Calculated properties

gaseous Ge(OMe)3, name: trimethoxogermanium by G0W0@ωB97X-D3(BJ)//ωB97X-D3(BJ) (remark: not checked against measurements) => electron binding energy of occupied level 13, numbered downward from the highest with degenerate levels taken together 15.5 eV, electron binding energy of occupied level 14, numbered downward from the highest with degenerate levels taken together 16.1 eV, electron binding energy of occupied level 15, numbered downward from the highest with degenerate levels taken together 17.9 eV, electron binding energy of occupied level 16, numbered downward from the highest with degenerate levels taken together 22.3 eV, electron binding energy of occupied level 17, numbered downward from the highest with degenerate levels taken together 30.4 eV, electron binding energy of occupied level 18, numbered downward from the highest with degenerate levels taken together 31.1 eV
Ge (Fd-3m) with Se on 3.12% of the Ge sites (1.4×10²¹ cm⁻³), periodic array of neutral dopants, at the undoped r2SCAN lattice, no spin-orbit coupling, conduction band edge taken at L by TASK on r2SCAN geometries (remark: not checked against measurements; its carriers are neither clearly free nor bound; the conduction band edge is ill-defined) => doping-induced shift of the lowest level of the split conduction band edge -0.839 eV, spectral weight of the lowest level of the split conduction band edge 21 %, energy of the second-lowest split conduction-band-edge level in the doped crystal relative to the undoped edge -0.061 eV, spectral weight of the second-lowest level of the split conduction band edge 74 %
monoclinic HfO2 (P21/c), Ag on Hf's site, charge +2, spin 1/2, about C1 symmetry, nucleus: Hf with 7 O at 2.01 to 2.28 Å, 2.2 Å from the atom with the most spin, mean of 2 alike by r2SCAN on HSE06 geometries (remark: the isotropic part lacks core polarization) => A_iso(¹⁷⁷Hf) -14.5 MHz, dipolar ¹⁷⁷Hf hyperfine coupling constant T (A∥ = a_iso + 2T) 0.74 MHz
ordered In0.25Al0.75P (P-43m, no. 215), Au(i), chemically ordered alloy by DFT-r2SCAN => net atomic charge of Au from Bader analysis, defect charge state +1 -0.64 e, net atomic charge of Au from Bader analysis, defect charge state 0 -0.57 e, net atomic charge of Au from Bader analysis, defect charge state -1 -0.56 e
ordered In0.25Al0.75As (P-43m, no. 215), Ti(i), chemically ordered alloy by DD-RSH-CAM => d_min(Ti–Al), q = +2 2.72 angstrom, d_min(Ti–Al), q = +1 2.66 angstrom, d_min(Ti–Al), q = 0 2.65 angstrom
amorphous In-Zn oxide (In:Zn = 1:3), O atom (bonded to 2 In and 3 Zn; to 1 In and 3 Zn without the defect; 3.10 Å from the defect) at interstitial H (charge -1; as a hydroxyl; nearest metals Zn at 2.2 Å, Zn at 2.4 Å, Zn at 2.5 Å, Zn at 2.5 Å and Zn at 2.6 Å) by DFT-r2SCAN (remark: not checked against measurements; a learned potential made the glass; it may ionize in a larger cell; metals trap two of the electrons, and in HSE06 such forms are almost never as stable as charge +1; without the cell's charged background, about 0.2 eV higher per unit of positive charge; with the core hole its sign may differ) => initial-state ΔBE(O 1s) vs. the O mean in the defect-free film -0.27 eV, O 1s binding energy shift in the initial-state approximation, relative to the same atom without the defect -0.47 eV
adsorbate-free Rh(111) surface, ordered monolayer of the carboxylic acid C13H10O2 (R-COOH → RCOO* + ½ H2, R = biphenyl-4-yl) by BEEF-vdW on rev-vdW-DF2 geometries (remark: this kind of calculation missed its lab check) => optimal packing density among 3.22, 4.02 and 4.6 (lowest energy per molecule) 4.02 molecules/nm²
amorphous indium-zinc oxide (5:1 In:Zn), In atom (bonded to 5 O; to 6 O without the defect; 2.46 Å from the defect) at an O vacancy (charge +2; the missing O was bonded to 2 In and 1 Zn; nearest metals Zn at 2.1 Å, In at 2.5 Å, In at 2.5 Å, Zn at 2.6 Å and In at 3.4 Å) by DFT-r2SCAN (remark: such values missed their lab check, which had only other elements; a learned potential made the glass; the sign means little, as η is near 1) => ¹¹⁵In NQCC (C_Q) -238 MHz, electric field gradient asymmetry parameter 0.93
non-crystalline In–Ga–Zn oxide with [In]:[Ga]:[Zn] = 1:3:2, O atom (bonded to 1 Ga and 2 Zn; to 1 Ga and 3 Zn without the defect; 2.96 Å from the defect) at an O vacancy holding one H (charge +1; as H on metal; the missing O was bonded to 1 Ga and 3 Zn; nearest metals Zn at 1.9 Å, Zn at 1.9 Å, Ga at 2.4 Å, Zn at 3.0 Å and Ga at 3.4 Å) by DFT-r2SCAN (remark: such values missed their lab check; a learned potential made the glass) => ¹⁷O NMR quadrupolar coupling parameter C_Q 4.42 MHz, electric field gradient asymmetry parameter 0.83
an As vacancy with added F near the interface of Al2O3 on cation-terminated In0.5Ga0.5As(001), 2.0 Å into the In0.5Ga0.5As from interface 1, the upper cation-terminated (001) face of In0.5Ga0.5As against Al2O3 by DFT-HSE06 (remark: one site in one model) => net magnetic moment (spin only) in charge state -2 0.00 Bohr magnetons, shortest bond length of the F atom, to Ga, charge state -2 1.847 angstrom, IAO-based partial atomic charge on F at total charge -2 -0.52 e
sapphire (Al2O3), N(O)-Y(Al) complex, charge 0, spin 1/2, about C1 symmetry, nucleus: N with 3 Al at 1.88 to 1.99 Å and 1 Y at 2.31 Å, part of the defect and with the most spin by PBEsol on HSE06 geometries => isotropic hyperfine parameter A_iso of ¹⁴N 17.7 MHz, ¹⁴N dipolar HFCC A_dip (A∥ = A_iso + 2A_dip) 35.0 MHz, C_Q(¹⁴N) 5.52 MHz, N↑ − N↓ in the atom's Voronoi cell 0.762 electrons
polar Pca2₁ ZrO2 with cation-site fractions of 6.25% Mg and 12.5% Nb, stress-free, one Zr26Nb4Mg2O64 SQS, monodomain, 1 = long axis, 3 = polarization direction with fluorite as the nonpolar reference by DFT-r2SCAN (remark: not checked against measurements) => piezoelectric charge coefficient (d33) -2.0 pm/V, piezoelectric charge coefficient (d31) -8.4 pm/V, piezoelectric charge coefficient (d32) -3.0 pm/V, piezoelectric charge coefficient (d15) -5.8 pm/V, piezoelectric charge coefficient (d24) 10.2 pm/V, clamped-film piezoelectric coefficient d33,f along c -4.66 pm/V
near-interface O vacancy in a-SiO2/β-Ga2O3(010), 0.8 Å into the β-Ga2O3 from interface 1, at a site bonded to 2 Ga + 1 Si, Fermi level at the VBM of β-Ga2O3, against O2 molecules by DFT-r2SCAN (remark: one site in one model; not checked against measurements) => formation energy for a defect charge of +1 3.36 eV, formation energy for a defect charge of 0 5.28 eV
reaction Al(CH3CH(CH2)CH3)(EtCp)* → Al(EtCp)* + CH3CH(CH2)CH3* on Al-terminated NiAl(100) by harmonic transition-state theory on RPBE//rev-vdW-DF2 (remark: an adsorbate's ring lies on the surface, and has nearly left its metal) => log10 of the forward rate constant in s⁻¹ at 200 °C 3.2, log10 of the forward rate constant in s⁻¹ at 300 °C 4.8, log10 of the forward rate constant in s⁻¹ at 400 °C 5.9, common logarithm of the rate constant of the back reaction in s⁻¹ per site, at 300 °C and unit coverages 3.2
one Zr atom on a substrate-free 1T-PtS2 single layer with an isolated S vacancy in the upper atomic plane of S by r2SCAN+rVV10 (remark: this method missed its lab check) => energy at the penetration transition state, referenced to the free atom -4.36 eV, transition-state energy for passing through the sheet, relative to bulk Zr 1.60 eV, energy at the top of the pass-through path measured from the adatom state on the pristine monolayer 1.11 eV
glassy SiO_x at x = 1.75 (Si40O70 structural model), reaction Si-Si + NH3 → Si-NH2 + H-Si of one molecule with one Si-Si bond, typical-bond average, N = 3 by rev-vdW-DF2 on r2SCAN+rVV10 geometries (remark: the same calculation in r2SCAN+rVV10 missed its lab check on reaction energies; the glass is a bond-switching model; many such bonds gave no path) => energy of the product minus that of the free molecule plus the empty glass 0.39 eV
rhombohedral Bi2Te3 (R-3m, no. 166), Ge(Te), site 6c, coordination Bi ×3, Te ×2, d_avg = 3.36 Å, growth conditions minimizing the defect's E_form, μ_Ge − μ_Ge(element) = 0 eV, μ_Te − μ_Te(element) = -0.45 eV by r2SCAN+rVV10 with HSE06 band edges (remark: not checked against measurements) => E_f(q = +4, E_F = E_VBM) 0.62 eV, E_f(q = +3, E_F = E_VBM) 0.99 eV, E_f(q = +2, E_F = E_VBM) 1.21 eV, E_f(q = +1, E_F = E_VBM) 1.93 eV, E_f(q = 0, E_F = E_VBM) 1.79 eV, E_f(q = -1, E_F = E_VBM) 2.09 eV
non-crystalline In–Ga–Zn oxide with [In]:[Ga]:[Zn] = 10:1:1, O atom (neighbours Ga at 1.87 Å (which has 4 O), Ga at 1.88 Å (4 O), In at 2.07 Å (4 O)), quenched sample no. 6, free of defects, convolved with a 1 eV broadening function, energies calibrated on the observed peak of ZnO by r2SCAN with a full core hole (remark: such values missed their lab check; a learned potential made the glass) => O K-edge absorption onset at a cross section of 0.25 Mb 532.33 eV, center of mass of the O K-edge XAS spectrum between 528 and 548 eV 538.52 eV, O K-edge XAS peak position (1st of 3 peaks) 535.8 eV, photon energy of O K-edge absorption peak 2 of 3 538.5 eV, position of the 3rd of 3 oxygen K-edge X-ray absorption peaks 546.9 eV
bixbyite In2O3 (Ia-3), Ge on In's site next to Mg on In's site, charge +1, spin 1/2, on the In site with 6 O at a mean 2.18 Å and the In site with 6 O at a mean 2.19 Å, about C1 symmetry, nucleus: In with 6 O at 2.11 to 2.29 Å, 2.29 Å from the atom with the most spin by PBEsol on HSE06 geometries (remark: a lower, rearranged state exists; the isotropic part lacks core polarization) => A_iso(¹¹⁵In) -64.7 MHz, anisotropic ¹¹⁵In hyperfine interaction constant b (A∥ = a + 2b) -1.96 MHz
amorphous In-Ga-Zn oxide (In:Ga:Zn = 2:1:2), Zn atom (bonded to 4 O; 3.69 Å from the defect) (the lower in coupling of 2 such) at an O vacancy (charge 0; the missing O was bonded to 1 In and 3 Zn; nearest metals Zn at 1.5 Å, In at 1.9 Å, Zn at 2.3 Å, Zn at 2.5 Å and Zn at 3.7 Å) by DFT-r2SCAN (remark: such values missed their lab check; a learned potential made the glass) => C_Q (e²qQ/h) of ⁶⁷Zn -24.4 MHz, electric field gradient asymmetry parameter 0.82
bare Al(111), reaction MoO2Cl2 → MoOCl2* + O* (dissociative adsorption), 1.10 nm² cell by r2SCAN+rVV10 (remark: this method missed its lab check on barriers; a barrierless path may exist; a higher saddle may lie on the way; a lower path may exist; other bonds change too; the saddle covers only a later part of the step; the saddle covers only part of the step) => reverse activation barrier E_a(rev) 1.14 eV
amorphous gallium-zinc oxide (2:1 Ga:Zn), O atom (bonded to 2 Ga and 1 Zn; 3.32 Å from the defect) at an O vacancy (charge +2; the missing O was bonded to 3 Ga; nearest metals Ga at 2.5 Å, Ga at 3.3 Å, Zn at 3.3 Å, Zn at 3.4 Å and Ga at 3.5 Å) by HSE06 on r2SCAN geometries (remark: such values missed their lab check; a learned potential made the glass; includes a lasting rearrangement of the glass) => ¹⁷O NMR quadrupolar coupling parameter C_Q -5.65 MHz
Ga3AlP4 (P-43m), interstitial Si, an ordered alloy by DFT-HSE06 (remark: a lower state may be missing; the guest may have taken a host atom's site; a charge may not be stable; this method missed its lab check) => lowest thermodynamically stable charge state -2 e
(101) surface of α-cristobalite SiO2 with 4.9 Q³ silanols/nm², band of the Si-O stretch of OH bonded to Si (mixed with the bend of OH bonded to Si; motion of the slab's own bonds; the higher in wavenumber of 2 such; 4 modes per cell) at the reacting site after the step O-H* + Si(nPr)(OMe)3 → O-Si(nPr)(OMe)2* + MeOH, cell area 1.6 nm² by DFT-PBEsol (remark: such values missed their lab check in r2SCAN+rVV10; the product may have lower forms) => intensity-weighted band center in the harmonic approximation 956 cm-1